Calculated properties

Compound & Symmetry & System & Method & Remark & Result \\
\hline
HfFe4Ge2 & P42/mnm & (100) surface, 3.5 Å film & DFT (r2SCAN) & - & net magnetic moment 1.38 μB per atom \\
(001)-oriented SrRhAs surface & P213 & 9.7 Å film & HISS & doubtful: it includes the strain energy of another functional's geometry & surface energy 1.05 J/m² \\
Al7P5As2 & Cm & Cd substitutional on Al (site 6 of 7), 1 in 21 & DFT-PBEsol & - & substitution energy 1.85 eV \\
CuCN2 (copper(II) carbodiimide) & Cmcm & - & DFT (r2SCAN) & - & density of states within about 0.4 eV of the Fermi level 0.283 states/eV per atom \\